| Formula | Symmetry | Functional | Theoretical energy gap [eV] |
|---|---|---|---|
| Mg₃CdSe₄ | P4̄3m | r2SCAN+rVV10 | 2.6 |
| Mn₂AlCr₃Se₈ | R3̄m | hybrid DFT (HSE06) | 1.1 |
| Cs₂NiAs₂ | Cmcm | hybrid DFT (HSE06) | 1.5 |
| La₄Sn₅Si₂ | Pmm2 | DFT (r2SCAN) | 0.0 |